Computed values

Compound  System  Theory  Remark  ²⁷Al isotropic hyperfine coupling constant [MHz]  b(²⁷Al) = (A∥ − A_iso)/2 [MHz]
wurtzite aluminium nitride  Zn–vacancy complex (Zn(Al)–V(Al)), charge -1, spin 3/2, about Cs symmetry, nucleus: Al with 4 N at 1.87 to 1.89 Å, 3.75 Å from the atom with the most spin, mean of 2 alike  r2SCAN on HSE06 geometries  the isotropic part lacks core polarization  -8.87  0.29